optB88-vdW//rev-vdW-DF2 predicts that the H-transfer step from adsorbed CH3C(C)C(C)CH to the Ru(10-11) surface, CH3C(C)C(C)CH* → CH2C(C)C(C)CH* + H* (remark: not checked against measurements) has a reaction energy with each species adsorbed separately of -0.15 eV.